DFT results

At the r2SCAN+SOC level, BaAsF (Cmcm, #63) ((001) in-plane biaxial strain of +1%) shows an energy relative to the unstrained structure of 1.504 meV/atom and a mean in-plane stress σ_∥ (positive = tensile) of 0.997 GPa.